Task: estimate the optB86b-vdW result for NbRuCoAg [Pmmm, No. 47] (remark: doubtful: it includes the strain energy of another functional's geometry).
Answer: E_f 0.10 eV/atom

Q: What does r²SCAN+rVV10 give for Ti substituting for Cr (next to 8 Cr) in V3Cr4 [R-3] (1 in 16)?
A: The energy of substitution is 0.33 eV.

Task: estimate the HSE06 result for Zn₄Ge₄TeSe₃ [P3m1, No. 156] (remark: doubtful: this method may have relaxed the cell to another structure than the given one).
Answer: C44 12.08 GPa and largest normal-mode wavenumber at the simulation cell's Brillouin-zone center 220.3 1/cm

Task: estimate the TASK result for NaGeP [R3m].
Answer: calculated widest band gap in the vicinity of the Fermi level 1.495 eV and calculated energy gap between occupied and unoccupied states 1.495 eV

Task: estimate the r2SCAN result for Mg2WMoO6 [R3].
Answer: density of states within about 0.4 eV of the Fermi energy 0.265 states/eV per atom, spin polarisation near the Fermi level -94.22 % and maximum atom-resolved spin moment 1.719 μ_B

Task: estimate the PET-OMat-S (machine-learned potential) result for a neutral P vacancy (8-fold site) in Co₇P₄ [P6̄m2, No. 187] (33-atom supercell, Co-rich conditions).
Answer: formation enthalpy 1.72 eV

Task: estimate the r2SCAN result for a neutral Zn vacancy (site 2 of 2) in TiRh4Zn2Ga [P4/mmm] (32-atom cell).
Answer: density of states within about 0.4 eV of the Fermi energy 0.302 states/eV per atom

Task: estimate the LDA result for the (110) surface of TiNb2Mo [Fm-3m] (11.3 Å film).
Answer: WF 4.71 eV

Task: estimate the HSE06 result for the (001) surface of MgNb2S4 [Pnnm] (6.7 Å film).
Answer: calculated E_gap 0.55 eV

Task: estimate the r²SCAN+SOC result for substitutional Pt on the Ru site in L12 NbRu₃ [Pm3̄m, No. 221] (1-in-24 replacement).
Answer: density of states within about 0.4 eV of the Fermi energy 1.005 states/eV per atom

Q: What does r2SCAN give for the (110) surface of Ta₈Nb₃ [C2/m, No. 12] (film thickness 8.9 Å)?
A: The surface energy γ is 2.68 J m⁻².

Q: What does HSE06 give for Hg₆TeSSe₄ [Cm, No. 8]?
A: The cell volume per atom is 29.9 Å^3/atom.

Q: What does LDA give for substitutional Al on the B site in hR24-WB₃ (1-in-24 replacement)?
A: The density of states within about 0.4 eV of the Fermi energy is 0.115 states/eV per atom.

Q: What does EAM (force field) give for the (0001) surface of Ta₂WCo₉ [P3̄m1, No. 164] (film thickness 18.6 Å)?
A: The surface energy γ is 2.10 J m⁻².

Q: What does r2SCAN give for the (101) surface of Nb₅Cu [P4/mmm, No. 123] (film thickness 12.4 Å)?
A: The surface energy γ is 2.51 J m⁻².

Task: estimate the PBEsol result for the (010) surface of Ag2In5Sn [Cm] (6.4 Å film).
Answer: mean NN distance 2.858 Å, geometric slab thickness excluding atomic radii 6.487 Å and closest atom–atom distance 2.754 Å

Q: What does HISS give for the (001) surface of MoSn₂O₆ [P4₂/mnm, No. 136] (film thickness 19.4 Å)?
A: The net magnetic moment μ is 0.11 μB per atom.

Q: What does r2SCAN give for CdHgZnS₃ [P3m1, No. 156]?
A: The cell length a is 4.037 Å and the cell parameter along the c axis is 10.05 Å.

Q: What does r²SCAN+D3(BJ) give for substitutional Cd on the In site (site 3 of 6) in a sheet of In₆Ga₂TeSe₇ (1-in-12 replacement)?
A: The E_vac − E_VBM is 5.93 eV.

Task: estimate the MACE-MPA-0 (machine-learned potential) result for substitutional Pd on the Ir site (site 2 of 3) in Sc₃Ir₂Ni [P3̄m1, No. 164] (1-in-12 replacement).
Answer: energy of substitution 0.13 eV

Q: What does r2SCAN give for LaPd₂Ga₂ [P4/nmm, No. 129]?
A: The cell volume per atom is 19.6 Å^3/atom.

Task: estimate the r2SCAN result for the (100) surface of BaSrRu2O6 [I-42m] (8.3 Å film).
Answer: WF 4.38 eV

Q: What does BEEF-vdW give for Si substituting for Al (site 4 of 4) in Ga4Al4P7As [R3m] (1 in 12)?
A: The calculated widest band gap in the vicinity of the Fermi level is 1.028 eV and the calculated energy gap between occupied and unoccupied states is 0.000 eV.

Q: What does r²SCAN+SOC give for a neutral Nb vacancy (next to 1 Ge, 7 Mo and 6 Nb) in Nb₆Mo₅Ge [C2/m, No. 12] (24-atom simulation cell, with respect to the elemental phases) (remark: doubtful: it includes the strain energy of another functional's geometry)?
A: The formation enthalpy is 4.22 eV.

Q: What does HSE06 give for the (101̄0) surface of Hf₆AlAs₂ [P6̄2m, No. 189] (film thickness 18.8 Å)?
A: The WF is 3.58 eV.

Q: What does rVV10 give for a sheet of MnCoSe2 [P-4m2] (2 layers) (remark: doubtful)?
A: The net magnetic moment μ is 0.33 μB per atom.

Q: What does r2SCAN give for the (001) surface of beta-TiCu₄ (film thickness 19.2 Å)?
A: The density of states within about 0.2 eV of the Fermi energy is 0.486 states/eV per atom.

Task: estimate the PBEsol result for β-Ti3Au [Pm-3n].
Answer: density of states within about 0.4 eV of the Fermi energy 1.067 states/eV per atom

Q: What does PBEsol give for the (001) surface of Ta₂RuPt [C2/m, No. 12] (film thickness 4.8 Å)?
A: The surface energy γ is 2.27 J m⁻².

Task: estimate the vdW-DF2 result for the (010) surface of ScAuSnS2Se [Cmcm] (14.0 Å film).
Answer: calculated direct band gap 1.528 eV

Q: What does SevenNet-l3i5 (machine-learned potential) give for NaRuPb₂O₆ [P2₁/c, No. 14]?
A: The cell volume per atom is 14.2 Å^3/atom.

Task: estimate the MACE-MPA-0 (machine-learned potential) result for the (101̄1) surface of Ni₄Zn [R3̄m, No. 166] (film thickness 4.3 Å).
Answer: surface energy γ 1.90 J m⁻²